Simulation summary

r2SCAN+rVV10 predicts that HCl adsorbed on α-cristobalite SiO2(101) with 4.9 OCH3 per nm² (coverage 0.61 per nm², intact) has a closest H···O hydrogen-bonding contact, adsorbate Cl-H as donor of 1.72 Å and a largest change in Cl-H bond length on adsorption of 0.043 Å.